ordered Hf0.75Ti0.25S2 (space group P2, monoclinic), substitutional Lu impurity at the Hf site (site 2 of 3), 1 out of 6 by GGA-PBEsol => energy of substitution 0.35 eV